First-principles data

Calculations on the Ge_In defect in AuCu4In [No. 216] (sublattice concentration 1/4) with AM05 yield an average DOS within approximately ±0.4 eV of the Fermi level of 0.361 states/eV per atom.
Calculations on Rh3P2 [No. 21] with r2SCAN+D3(BJ) yield an average DOS within approximately ±0.4 eV of the Fermi level of 0.488 states/eV per atom.
With HSE06+D3, we obtain for Sn3SiAs4S4 [P1] a mass density of 4.133 g cm⁻³, an average distance from each atom to its closest neighbor of 2.367 Å, a lattice parameter along the a axis of 6.603 Å, a cell parameter along the b axis of 7.078 Å, a c of 7.942 Å and a mean nearest-neighbour (NN) distance of silicon for a coordination number of 4 of 2.284 Å.
Calculations on the neutral V_Al defect (next to 5 Al and 7 Ti) in Ti4NbAl5 [No. 8] (pure-element reservoirs, 30-atom supercell) with PET-MAD-S 1.6 (machine-learned potential) yield a ΔE_f of 2.67 eV.
With r2SCAN+SOC, we obtain for the CsCaSbBr6(11-20) surface [No. 149] (t_film = 3.7 Å) (remark: doubtful: it includes the strain energy of another functional's geometry) a γ_surf of 0.18 J/m².
With SevenNet-0 (machine-learned potential), we obtain for Hf3Zr2C5 [I4/mmm] a min. optical phonon freq. at Γ (imag. as negative) of 78.50 cm⁻¹.
With r2SCAN, we obtain for the Al_Ga defect in NbAgGa2 [No. 123] (sublattice concentration 1/16) an energy of substitution of -0.15 eV.
Calculations on WAu9Sn2 [No. 146] (widely separated impurity pair) with HSE06 yield an average DOS within approximately ±0.4 eV of the Fermi level of 0.398 states/eV per atom.
With r2SCAN, we obtain for a neutral S interstitial in InGaS2 [I4/mcm] (32-atom cell, from the pure elements) a ΔE_f of 1.76 eV.
Calculations on Ag substituting for Cd in Pb3CdSSe3 [P1] (1 in 4) with HSE06 yield a calculated largest gap near E_F of 1.204 eV and a calculated energy gap between occupied and unoccupied states of 0.000 eV.
Calculations on LaIrAuAl5 [No. 44] with r2SCAN yield a heat of formation of -0.75 eV atom⁻¹.
With Stillinger-Weber (force field), we obtain for Cd2ZnHg3S5Te [P1] a compression modulus of 64 GPa.
With HSE06, we obtain for Ag2MnGeS4 [No. 82] a calculated largest gap near E_F of 2.319 eV, a calculated energy gap between occupied and unoccupied states of 2.319 eV and a highest spin moment of any atom of 4.416 μB.
Calculations on the Hf2ZrCoCu2Al3(010) surface [No. 38] (t_film = 5.6 Å) with HSE06 yield a calculated band-gap energy of 0.00 eV.
Calculations on the Li_Rh defect in L12 TaRh3 [No. 221] (sublattice concentration 1/24) with r2SCAN+SOC yield an average DOS within approximately ±0.4 eV of the Fermi level of 0.592 states/eV per atom.
With LAK, we obtain for Cu2SiGeO6 [No. 25] (remark: doubtful: it includes the strain energy of another functional's geometry) a heat of formation of -1.77 eV atom⁻¹.